DFT results

Ti2V2Ru in I4/mmm, (110) surface plane | r2SCAN | workfunction 4.58 eV
GaZr3Te3 in P21/m, (001) surface | PBEsol | workfunction 4.60 eV
Y5Ge3 in P63/mcm, (10-11) surface plane | r2SCAN | workfunction 3.09 eV
TiMnFe4 in F-43m, (100) surface | r2SCAN | workfunction 4.11 eV
TaNi5 in C2/m, (11-2) surface plane, non-spin-polarized | r²SCAN+rVV10 | workfunction 5.01 eV
PdAu2Te6 in P-31m, (2-1-11) surface plane | r²SCAN+rVV10 | workfunction 4.98 eV
LaNiAg in Cmcm, (131) surface plane, non-spin-polarized | r2SCAN | workfunction 3.00 eV
NiAs-type PtPb, (10-10) surface plane | r2SCAN | workfunction 4.10 eV
Tc2Ge in I4/mmm, (112) surface | r2SCAN | workfunction 4.50 eV
Ta6Ni16Ge7 in Fm-3m, (100) surface plane, non-spin-polarized | r2SCAN | workfunction 4.95 eV
La2Pd4Ga3 in Cmce, (101) surface plane | r2SCAN | workfunction 3.77 eV
CsGaP in Immm, (001) surface plane | r²SCAN+rVV10 | workfunction 1.79 eV
BaGe in Cmcm, (010) surface plane | r2SCAN | workfunction 1.63 eV
Nb3Au in Pm-3n, (111) surface plane | r²SCAN+rVV10 | workfunction 4.04 eV
L12-ordered CuAu3, (110) surface plane | r2SCAN | workfunction 4.91 eV
Ta2Nb3B6 in Cmmm, (131) surface plane | r2SCAN | workfunction 4.28 eV